DFT results

formula & space group & case & theory & remark & result \\
\hline
Cu3Au-type HfIr₃ & - & [001], [110] shear strain component = +1.5% & DFT-LDA & - & density of states within about 0.2 eV of the Fermi level 0.716 states/eV per atom; mean Fermi velocity 4.964 10⁵ m/s \\
SrN₂ & C2/c & - & DFT (PBEsol) & - & density of states within about 0.2 eV of the Fermi level 0.444 states/eV per atom \\
Nb3Ir & Pm-3n & +1% biaxial strain in the (001) plane & DFT-LDA & - & density of states within about 0.2 eV of the Fermi level 0.703 states/eV per atom; energy relative to the unstrained cell 5.435 meV/atom; mean in-plane stress, positive in tension 5.200 GPa \\
Ge₃Sn₆C & R3m & - & r2SCAN+SOC & - & density of states within about 0.2 eV of the Fermi level 0.130 states/eV per atom \\
Ti₆Al₂As & P6̄2m & lattice fixed to that of Ti₆Ga₂As & HSE12s & - & density of states within about 0.2 eV of the Fermi level 0.642 states/eV per atom \\
Ta3Ti3N4 & P4mm & on the lattice of Ta3W3N4 & HSE06 hybrid DFT & - & density of states within about 0.2 eV of the Fermi level 0.410 states/eV per atom \\
OsPdP & F4̄3m & - & DFT (PBEsol) & - & density of states within about 0.2 eV of the Fermi level 0.368 states/eV per atom; mean Fermi velocity 8.227 10⁵ m/s \\
BaMg₄Ge₃ & P4/mmm & - & MS1 & - & density of states within about 0.2 eV of the Fermi level 0.118 states/eV per atom \\
ScGe & Cmcm & +1.5% shear strain between [001] and [100] & r2SCAN meta-GGA & - & density of states within about 0.2 eV of the Fermi level 0.470 states/eV per atom; mean Fermi velocity 4.760 10⁵ m/s; energy relative to the unstrained cell 1.387 meV/atom; shear stress 1.560 GPa \\
SrGaSi & Pmmm & - & DFT (PBEsol) & - & density of states within about 0.2 eV of the Fermi level 0.387 states/eV per atom; shear modulus (Hill average) 44.31 GPa; Young's modulus (Hill average) 105.9 GPa; Drude plasma energy (mean over directions) 3.936 eV; resistivity times mean free path, ρλ (mean over directions) 19.87 10⁻¹⁶ Ω m²; Poisson's ratio (Hill average) 0.195 \\
ordered Zr₀.₅Ti₀.₅Te₂ & P2/m & at p = 1.5 GPa & HSE06+D3(BJ) & - & density of states within about 0.2 eV of the Fermi level 0.239 states/eV per atom \\
Y₄AsP₂Se & P2/m & under biaxial strain of -0.75% in the (001) plane & BEEF-vdW & - & density of states within about 0.2 eV of the Fermi level 0.225 states/eV per atom; energy relative to the unstrained cell 1.305 meV/atom; mean in-plane stress, positive in tension -1.161 GPa \\
BaPdAlSi₂ & I4mm & - & LAK & - & density of states within about 0.2 eV of the Fermi level 0.342 states/eV per atom \\
Ti₂CrH₂ & I4/mmm & - & HSE06 hybrid DFT & - & density of states within about 0.2 eV of the Fermi level 0.445 states/eV per atom \\
ordered Ti₁.₅Hf₀.₅CN & Cmmm & lattice fixed to that of Ti₃NbC₂N₂ & DFT (PBEsol) & - & density of states within about 0.2 eV of the Fermi level 0.305 states/eV per atom \\
Ru5Al3 & P-6m2 & - & HSEsol & - & density of states within about 0.2 eV of the Fermi level 0.461 states/eV per atom \\
Sr₅Mg & P6̄m2 & - & HSE06 hybrid DFT & - & density of states within about 0.2 eV of the Fermi level 1.115 states/eV per atom \\
SrFe₂F₆ & P3̄1m & - & r2SCAN+rVV10 & - & density of states within about 0.2 eV of the Fermi level 0.824 states/eV per atom; spin polarisation near the Fermi level -100 %; largest spin moment on one atom 3.611 μB \\
BaMgPd2Zn2 & P-3m1 & +1% biaxial strain in the (11-20) plane & DFT-LDA & - & density of states within about 0.2 eV of the Fermi level 0.407 states/eV per atom; energy relative to the unstrained cell 1.015 meV/atom; mean in-plane stress, positive in tension 0.778 GPa \\
IrPt3Rh4 & R-3m & at 4.5 GPa & HSE03 & - & density of states within about 0.2 eV of the Fermi level 1.230 states/eV per atom \\
Au2In & Fd-3m & - & DFT (PBEsol) & - & density of states within about 0.2 eV of the Fermi level 0.432 states/eV per atom \\
InB4P3As2 & I-4m2 & - & HSE06 hybrid DFT & - & density of states within about 0.2 eV of the Fermi level 0.145 states/eV per atom \\
MgRhZnGa & F4̄3m & - & r2SCAN meta-GGA & - & density of states within about 0.2 eV of the Fermi level 0.359 states/eV per atom; mean Fermi velocity 8.630 10⁵ m/s; Drude plasma energy (mean over directions) 6.958 eV; resistivity times mean free path, ρλ (mean over directions) 8.846 10⁻¹⁶ Ω m² \\
Fe₃PdC & Pm3̄m & - & r2SCAN meta-GGA & - & density of states within about 0.2 eV of the Fermi level 0.656 states/eV per atom; spin polarisation near the Fermi level -65.40 %; largest spin moment on one atom 2.804 μB \\
La₂CoSn & R3m & under biaxial strain of -1.6% in the (112̄0) plane & DFT (PBEsol) & - & density of states within about 0.2 eV of the Fermi level 0.881 states/eV per atom; mean Fermi velocity 2.475 10⁵ m/s; energy relative to the unstrained cell 3.010 meV/atom; mean in-plane stress, positive in tension -1.286 GPa \\
Mg2Li & C2/c & - & HSE06 hybrid DFT & - & density of states within about 0.2 eV of the Fermi level 0.368 states/eV per atom \\
Ti₄ZnCoN₂ & Amm2 & - & HISS & - & density of states within about 0.2 eV of the Fermi level 0.395 states/eV per atom \\
ScTi₅ & P6̄2m & lattice fixed to that of ScHf₅ & M06-SX & - & density of states within about 0.2 eV of the Fermi level 0.458 states/eV per atom \\
IrIn₂ & P6̄2m & - & rev-vdW-DF2 & - & density of states within about 0.2 eV of the Fermi level 0.388 states/eV per atom \\
Mo2BGe & P63/mmc & - & DFT-LDA & - & density of states within about 0.2 eV of the Fermi level 0.455 states/eV per atom \\
Sc₃MgGa₂ & P4/mmm & lattice fixed to that of Sc₃ZnGa₂ & optB88-vdW & - & density of states within about 0.2 eV of the Fermi level 0.619 states/eV per atom \\
Sr4Ag & Pm-3m & - & WC & doubtful & density of states within about 0.2 eV of the Fermi level 0.599 states/eV per atom \\